formula	space group	system	functional	remark	result
reaction Co(tmeda)* → Co(CH3N(CH2)CH2CH2N(CH3)CH3)* + H* on Co/Si-terminated CoSi(100)	-	tmeda: tetramethylethylenediamine	r2SCAN+rVV10//rev-vdW-DF2	the same calculation in rev-vdW-DF2 missed its lab check; the slab's lower magnetic state isn't used	activation barrier from the adsorbed reactant 0.47 eV
alpha-Al2O3	-	C at the O position, net charge -1, 1 unpaired e⁻, 1E20 defects/cc, temperature 300 K, relaxation-time approx., free-carrier scattering omitted	HSE06 (partly with r2SCAN force constants) + T-matrix and Boltzmann transport	the same calculation in r2SCAN missed its lab check on dopants that give free carriers; the defect's scattering is probably a little low; leaves out scattering by the defect's spin or reorientation	phonon frequency (below which 50% of the heat is carried) 4.7 THz; phonon mean free path (below which 50% of the heat is carried) 55 nm
Rh	Fm-3m, no. 225	compression ∥ [111], all other σij = 0	DFT (r2SCAN)	run without spin, though a magnetic state lies lower at the highest stress; past the first instability in r2SCAN	strain energy (at 12% compressive strain) 369.7 meV/atom; strain energy (at 14% compressive strain) 506.7 meV/atom; strain energy (at 15% compressive strain) 584.2 meV/atom; strain energy (at 15.5% compressive strain) 620.3 meV/atom; strain energy (at 16% compressive strain) 655.8 meV/atom; strain energy (at 16.5% compressive strain) 693.3 meV/atom
single phosphorus solute atom on a substitutional site 2.2 Å below the (110) surface of tungsten	-	-	BEEF-vdW on rescaled rev-vdW-DF2 geometries	the same calculation in rev-vdW-DF2 missed its lab check on pure metals	substitution energy (P taken from gaseous PH3 minus 3/2 H2, W returned to solid W) 1.37 eV; segregation energy (from the like site 4.4 Å deep, negative if this site is favored) 0.18 eV